Cd4SSe3 [Pm, monoclinic], neutral sulfur interstitial, supercell size: 32 atoms, reference: pure elements; mBEEF (remark: doubtful: it includes the strain energy of another functional's geometry); defect formation energy 1.7 eV
1T-HfTe2 [P-3m1]; GGA-PBEsol; density of states within about 0.4 eV of the Fermi level 0.257 states/eV per atom
Sc3CAs(100) slab [Cmcm, orthorhombic], 5.3 Å thick film; SOGGA (remark: doubtful: it includes the strain energy of another functional's geometry); surface energy 1.9 J/m²
Pd2Ni3 [Pm]; EAM (force field); bulk modulus 154 GPa
Pt5NiGe4 [Amm2, orthorhombic]; HSE; theoretical band gap 0.0 eV
BaNiGe2 [R-3m, rhombohedral]; GGA-PBEsol; volume 21 Å³ per atom
Cs2PdH2(001) slab [Pnnm, orthorhombic], 10.8 Å thick film; HSE; surface energy 0.2 J/m²
YNiZn3(010) slab [P2_1/m, monoclinic], 8.0 Å thick film; HSE12s; theoretical band gap 0.0 eV
CaC2-type barium dioxide, oxygen-site beryllium, 1/32 substitution; GGA-PBEsol; substitution energy 2.9 eV
K2VBr6, (111)-cut slab, slab thickness of about 12 Å, indexed in the ordered cell, K atoms nearest the surface replaced with Rb; HSE (remark: doubtful); theoretical band gap 1.7 eV
CaLa2Ni4Ga2(010) slab [C2/m, monoclinic], 8.3 Å thick film; BEEF-vdW (remark: doubtful: it includes the strain energy of another functional's geometry); surface energy 1.2 J/m²
CaNi2Ga2 [I4/mmm, tetragonal], neutral calcium vacancy defect, 25-site supercell; PBEsol+DMFT; largest lasting moment of a d shell in the paramagnet 0.062 μB; largest instantaneous moment of a d shell 0.971 μB
AuTlSb [Pna2_1, orthorhombic], thallium-site indium (site 2 of 2), 1/8 substitution; GGA-PBEsol; density of states within about 0.4 eV of the Fermi level 0.316 states/eV per atom
LaY2Ag6Al6 [Fmmm, orthorhombic]; HSE; density of states within about 0.4 eV of the Fermi level 0.419 states/eV per atom; energy of mixing from YAg2Al2 and LaAg2Al2 in the I4/mmm structure 0.186 meV/atom
C40 chromium disilicide; GGA-PBEsol; energy of formation -0.5 eV per atom [measured: formation enthalpy = -23.1 kcal/mol (298 K)]
Tl2SeI4 [I4/mmm, tetragonal]; PET-MAD-S 1.6 (machine-learned potential); bulk modulus 12 GPa
BaSn2O3 [Pca2_1, orthorhombic], neutral oxygen vacancy defect (site 3 of 3), 24-site supercell; HSE; theoretical widest gap near the Fermi level 1.164 eV; theoretical gap between filled and empty levels 1.164 eV
Ba2ZnIn3Ga4 [P-4m2]; r²SCAN; density of states within about 0.4 eV of the Fermi level 0.307 states/eV per atom
VNi3Se4 [P-43m], neutral Ni-on-V antisite, 32-atom cell; r²SCAN; mean outward shift of the defect site's first shell of neighbours -0.024 Å; largest shift of a host atom 0.028 Å
Y2RhAl8 [P4/mmm, tetragonal]; GGA-PBEsol; density of states within about 0.4 eV of the Fermi level 0.310 states/eV per atom; shear modulus (Hill average) 71.33 GPa; Young's modulus (Hill average) 170.3 GPa; elastic constant C11 195.5 GPa; elastic constant C12 36.51 GPa; elastic constant C13 44.30 GPa
CaRu2GeAs(100) slab [I4mm, tetragonal], 8.4 Å thick film; GGA-PBEsol; surface energy 1.8 J/m²
K2Na3AuO4 [C2/m], Rb substituting for K, 1 in 6; r²SCAN0; theoretical widest gap near the Fermi level 4.282 eV; theoretical gap between filled and empty levels 4.282 eV
PuRhGa [P31m, trigonal], neutral rhodium-on-plutonium antisite, 27-site supercell; GGA-PBEsol (remark: not the ground state); mean outward shift of the defect site's first shell of neighbours -0.152 Å; largest shift of a host atom 0.706 Å
Ag2CdSnSSe3 [Cm]; HISS+SOC; theoretical widest gap near the Fermi level 1.147 eV; theoretical gap between filled and empty levels 1.147 eV
NbAu2Ag [P4/mmm], (110) surface, 8.1 Å film; GGA-PBEsol; work function 4.6 eV
LaNiSiN(100) slab [P4/nmm, tetragonal], 7.6 Å thick film; DFT-LDA; density of states within about 0.2 eV of the Fermi level 0.599 states/eV per atom
MnGaGe [P4/nmm, tetragonal]; MS0; density of states within about 0.4 eV of the Fermi level 0.515 states/eV per atom; spin polarisation near the Fermi level -7.34 %; largest spin moment on one atom 3.099 μB [measured: ordered moment = 1.66 μB (Cu2Sb type, for Mn, M(I) site)]
CaLaPt2Ni6B2 [P6/mmm, hexagonal], neutral nickel-on-boron antisite, 36-site supercell; r²SCAN (remark: doubtful: the average over energy may be far from the value at the Fermi level itself, and can even change the other way); density of states within about 0.4 eV of the Fermi level 0.631 states/eV per atom
zirconium disulphide [R-3m, rhombohedral]; vdW-DF3-opt1; volume 23 Å³ per atom
TaMn(110) slab [Pm-3m, cubic], 6.4 Å thick film; optPBE-vdW (remark: doubtful: it includes the strain energy of another functional's geometry); surface energy 3.0 J/m²
C2N2H5Cl [Cmc2_1, orthorhombic], 2D slab, 1-layer slab; rVV10 (remark: doubtful); electron affinity 2.6 eV
GdScSi(100) slab [I4/mmm, tetragonal], 8.3 Å thick film; PBEsol+SOC; theoretical band gap 0.0 eV